Computed values

When Te diffusion along the Σ5 (310)[001] symmetric tilt grain boundary in fcc Ag is calculated with GGA-PBEsol (remark: the same calculation in r2SCAN missed its lab check), the activation energy for migration of the Te–vacancy pair on Ag sites along [001] is 0.84 eV, the activation energy for migration of the Te–vacancy pair on Ag sites along [1-30] is 0.97 eV, the Te interstitial/interstitialcy migration energy, [001] direction is 0.66 eV and the Te interstitial/interstitialcy migration energy, [1-30] direction is 0.84 eV.